1. SiCl2 adsorbed on bare W(110), coverage 0.88 per nm², intact: r2SCAN+rVV10 (remark: at best metastable, as a reacted form is lower in r2SCAN+rVV10) closest bonding distance of adsorbate Si to surface W 2.40 Å, closest bonding distance of adsorbate Cl to surface W 2.64 Å, largest Si-Cl bond length change upon adsorption 0.132 Å
2. acetylacetone (enol) adsorbed on bare bixbyite Y2O3(111), molecularly adsorbed at 0.52 per nm²: rev-vdW-DF2//r2SCAN+rVV10 (remark: at best metastable, as a reacted form is lower in r2SCAN+rVV10) adsorption energy, defined as E(adsorbate/surface) − E(surface) − E(free adsorbate) -1.99 eV
3. amorphous SiO2 with 4.1 OH per nm², reaction [C2H3O2]* + Ru(cymene)(chd) → [C2H3O2]Ru(cymene)* + chd (Ru(cymene)(chd) = (1,3-cyclohexadiene)(p-cymene)ruthenium) at a full inhibitor layer of acetic acid (bound by AcOH + OH* → C2H3O2* + H2O; 3.4 per nm²), less one molecule per cell,, 1.45 nm² cell, gas at 10 Pa: transition-state theory on ωB97M-V//r2SCAN+rVV10 (remark: not checked against measurements; from a constrained structure, not a true saddle; one patch of a glass that a learned potential made; the slab has a lower form; the true top may be higher; with estimated vibrations) lg(k/s⁻¹) for the reaction starting from the adsorbed state, 250 °C -20.8
4. the gas-phase dissociative ionization e⁻ + PH → P⁺ + H + 2 e⁻: ωB97M-V//ωB97X-D3(BJ) (remark: not checked against measurements) thermodynamic energy threshold E_thr at 0 K 13.35 eV
5. O vacancy near the interface of a-Al2O3 on ML WSe2, 1.7 Å into the amorphous Al2O3 from interface 1, total charge +1, reaction: H in the O vacancy → the vacancy + H on a nearby anion: HSE06+D3(BJ) + transition-state theory with a kT/h prefactor (remark: one path at one site in one model; may include a change elsewhere in the stack; not checked against measurements) log10 of the ZPE-corrected forward rate constant in s⁻¹ at 125 °C -4.7, log10 of the ZPE-corrected forward rate constant in s⁻¹ at 400 °C 2.7, log10(k_rev/s⁻¹) with zero-point energy correction at 125 °C -0.2, log10(k_rev/s⁻¹) with zero-point energy correction at 400 °C 5.4
6. amorphous InGaZnO4 with one O atom replaced by F, O site, d(O–Ga) = 1.86, 1.90 Å, d(O–Zn) = 2.06 Å and d(O–In) = 2.29 Å in the defect-free cell: HSE06 (remark: a learned potential made the glass; not checked against measurements; one site in one model) ΔE_rxn of O vacancy filling (½F2 reference, charge 0 → +1, EF = EC, negative when favored) -4.49 eV, ΔE_rxn of O vacancy filling (½F2 reference, charge +2 → +1, EF = EC, negative when favored) -4.09 eV
7. the reaction cyclo[C(CHCH2)CCCHCH]* → cyclo[C(CHCH)CCCHCH]* + H* on Ru(10-15): optB88-vdW//rev-vdW-DF2 (remark: the same calculation in rev-vdW-DF2 missed its lab check) activation energy from the adsorbed reactant 0.69 eV
8. TiC [Fm-3m, cubic], Cu dissolved, chemical potentials bounded by the elemental phases or spontaneous vacancy formation, competing compounds not considered: optB86b-vdW on r2SCAN geometries (remark: the same calculation in r2SCAN missed its lab check) Q (V_C mechanism, equilibrium, Ti-rich, from the most stable site) 2.62 eV, C-rich equilibrium activation enthalpy of diffusion via V_C, with its most stable site as the zero of energy 3.48 eV
9. pristine (0001) facet of α-phase Al2O3, C atom (in C2H3O2; bonded to 2 O and C) of reacted acetic acid (split into C2H3O2 (on Al) and H (on O)), 0.73 nm⁻² coverage: PBEsol ΔSCF on r2SCAN+rVV10 geometries (remark: not checked against measurements; other products may be lower; less sure, as electrons probably drifted into a level that the hole pulls down) C 1s core-level shift with respect to C bound to 2 O and another C in gaseous AcOH -1.31 eV
10. polar Pca2₁ ZrO2 containing Sc on 6.25% of cation sites together with compensating O-site vacancies on 1.56% of O sites, (111) film, +1% biaxial strain, one Zr30Sc2O63 SQS: HSE06 on r2SCAN+rVV10 geometries (remark: not checked against measurements) calculated E_gap (counting any defect levels) 4.95 eV
11. reactant complex of the gas-phase reaction Si(CH3)2(N(CH3)2)2 + Si(OH)(OSiH3)3 → Si(CH3)2(N(CH3)2)(OSi(OSiH3)3) + HN(CH3)2, singlet; second reactant: a molecular model of a lone silanol; surface modeled: silica: PW6B95-D3(BJ)//ωB97X-D3(BJ) (remark: not checked against measurements) relative enthalpy at 298 K (vs. separated reactants) -49.2 kJ mol⁻¹
12. gas-phase reaction RuF4 → RuF3 + F: a collision-limit estimate on r2SCAN-D4//PBE0-D3(BJ) with Lindemann falloff (remark: not checked against measurements) lg(k_upper / s⁻¹) at 300 °C, 100 Pa of N2 -19.2
13. wurtzite GaN [P63mc, hexagonal], (V(Ga) + O(N)) complex, charge 0, spin 1, about Cs symmetry, nucleus: Ga with 4 N at 1.92 to 1.95 Å, 1.92 Å from the atom with the most spin, mean of 2 alike, the lower in isotropic coupling's size of 2 such: HSE06 (remark: the ground state is unsure; the isotropic part lacks core polarization) smallest-magnitude principal value of the ⁶⁹Ga hyperfine tensor -49.8 MHz, intermediate-magnitude principal value of the ⁶⁹Ga hyperfine tensor -50.6 MHz, largest-magnitude principal value of the ⁶⁹Ga hyperfine tensor -51.3 MHz
14. monoclinic ZrO2 [P21/c], Cl on O's site next to a vacancy of O, charge -2, spin 1/2, on the O site with 4 Zr at a mean 2.21 Å and the O site with 3 Zr at a mean 2.09 Å, about C1 symmetry, nucleus: Zr with 7 O at 2.05 to 2.40 Å, 5.65 Å from the atom with the most spin: HSE06 local spin population from Voronoi analysis -0.017 electrons, d-orbital spin population in the atom's PAW sphere -0.014 electrons
15. a-HfO2 slab with 6.7 surface OH per nm², dimethylbis(methylcyclopentadienyl)hafnium adsorbed on a full inhibitor layer of butanethiol (bound by BuSH + OH* → C4H9S* + H2O; 3.3 per nm²), A = 1.19 nm² per cell: transition-state theory on rev-vdW-DF2//r2SCAN+rVV10 (remark: not checked against measurements; one patch of a glass that a learned potential made; with estimated vibrations) activation energy for molecular desorption from the Arrhenius equation at 250 °C 0.61 eV, decadic logarithm of the molecular desorption rate constant in s⁻¹ at 150 °C 11.0, decadic logarithm of the molecular desorption rate constant in s⁻¹ at 250 °C 12.4
16. bixbyite In2O3 [Ia-3], Zn on In's site next to a vacancy of In, charge -1, spin 1/2, on the In site with 6 O at a mean 2.18 Å and the In site with 6 O at a mean 2.19 Å, about C1 symmetry, nucleus: In with 6 O at 2.14 to 2.35 Å, 3.21 Å from the atom with the most spin: DD-PBE0 on HSE06 geometries (remark: the isotropic part lacks core polarization) A_iso(¹¹⁵In) -36.2 MHz, anisotropic ¹¹⁵In hyperfine interaction constant b (A∥ = a + 2b) -0.63 MHz